DFT results

Task: estimate the r2SCAN+rVV10 result for a Zn (0001) coating on molybdenum disilicide-type WSi2 (110).
Answer: interface separation energy 2.05 J m-2, work of adhesion (lesser of the work of separation and twice the metal surface energy) 1.15 J m-2, Young–Dupré contact angle 0 ° and interface distance d_int 2.43 angstrom

Task: estimate the r2SCAN+rVV10 with dielectric-dependent hybrid r2SCAN band edges result for the tetragonal AlInP2 (100) [zincblende (110)]/tetragonal InGaAs2 (112) [zincblende (110)] interface, fit 3 (remark: not checked against measurements).
Answer: valence band lineup (AlInP2 measured from InGaAs2) -0.86 eV and conduction band lineup (AlInP2 measured from InGaAs2) 0.92 eV